Computed values

Task: estimate the r²SCAN on HSE06 geometries result for the Si(Hf)–Ca(Hf) center in monoclinic HfO2 (charge -1, spin 1/2, about C1 symmetry, nucleus: O with 1 O at 2.10 Å and 3 Hf at 2.10 to 2.15 Å, 2.1 Å from the atom with the most spin) (remark: this charge is never the stable one).
Answer: e²qQ/h for ¹⁷O -6.18 MHz and Voronoi atomic spin population ρ 0.462 electrons

Q: What does r²SCAN on HSE06 geometries give for the Ga(Zr)–Cl(O) center in m-ZrO2 (charge +1, spin 1/2, on the O site with 3 Zr at a mean 2.09 Å, about C1 symmetry, nucleus: O with 1 Ga at 2.07 Å and 3 Zr at 2.26 to 2.30 Å, 2.63 Å from the atom with the most spin) (remark: this charge is never the stable one)?
A: The e²qQ/h for ¹⁷O is -2.40 MHz and the Voronoi atomic spin population ρ is 0.025 electrons.

Task: estimate the r²SCAN on HSE06 geometries result for the Ti(Hf)–Al(Hf) center in ordered Hf0.5Zr0.5O2 (Pc) (polar orthorhombic phase, Hf and Zr in alternate (001) planes, charge -2, spin 1/2, about C1 symmetry, nucleus: O with 2 Zr at 2.09 to 2.22 Å, 1 Al at 2.10 Å and 1 Ti at 2.12 Å, 2.12 Å from the atom with the most spin) (remark: the sign means little, as η is near 1).
Answer: e²qQ/h for ¹⁷O 0.81 MHz

Q: What does r²SCAN on HSE06 geometries give for the O(i)–In(Ga) center in β-Ga2O3 (charge -1, spin 1/2, on the Ga site with 6 O at a mean 2.00 Å, about C1 symmetry, nucleus: O with 3 Ga at 1.80 to 1.97 Å, 4.54 Å from the atom with the most spin) (remark: this charge is never the stable one)?
A: The e²qQ/h for ¹⁷O is 6.20 MHz and the Voronoi atomic spin population ρ is 0.020 electrons.

Task: estimate the r²SCAN on HSE06 geometries result for the Sn(Zn)–Mg(Zn) center in B4 ZnO (charge +1, spin 1/2, about Cs symmetry, nucleus: O with 4 Zn at 1.96 to 1.99 Å, 3.79 Å from the atom with the most spin) (remark: probably depends on the cell's size).
Answer: e²qQ/h for ¹⁷O -0.35 MHz and Voronoi atomic spin population ρ 0.008 electrons

Q: What does r²SCAN on HSE06 geometries give for the Si(Al)–Mg(Al) center in theta-Al2O3 (charge +1, spin 1/2, on the Al site with 4 O at a mean 1.77 Å and the Al site with 6 O at a mean 1.93 Å, about C1 symmetry, nucleus: O with 3 Al at 1.76 to 1.89 Å, 2.96 Å from the atom with the most spin) (remark: HSE06, which gave the structure, may spread the hole too far)?
A: The e²qQ/h for ¹⁷O is 1.94 MHz and the Voronoi atomic spin population ρ is 0.052 electrons.

Q: What does PBEsol on HSE06 geometries give for Zr on Si's site next to Zr on Si's site in alpha-quartz SiO2 (P3221) (charge -1, spin 1/2, about C1 symmetry, nucleus: O with 2 Zr at 1.93 to 1.98 Å, 1.98 Å from the atom with the most spin) (remark: a lower, rearranged state exists; the sign means little, as η is near 1)?
A: The e²qQ/h for ¹⁷O is -1.34 MHz.

Q: What does r²SCAN on HSE06 geometries give for the point defect Mg(Ge) in quartz-type GeO2 (charge +2, spin 2, about C1 symmetry, nucleus: O with 2 Ge at 1.72 to 1.75 Å, 4.94 Å from the atom with the most spin) (remark: a lower, rearranged state exists; the ground state is unsure)?
A: The e²qQ/h for ¹⁷O is -7.62 MHz and the Voronoi atomic spin population ρ is 0.076 electrons.

Q: What does r²SCAN on HSE06 geometries give for the Hf(Y)–Ge(Y) center in cubic Y2O3 (charge -1, spin 1/2, on the Y site with 6 O at a mean 2.28 Å and the Y site with 6 O at a mean 2.28 Å, about C1 symmetry, nucleus: O with 1 Ge at 1.95 Å and 3 Y at 2.26 to 2.37 Å, 1.95 Å from the atom with the most spin)?
A: The e²qQ/h for ¹⁷O is -2.78 MHz and the Voronoi atomic spin population ρ is 0.055 electrons.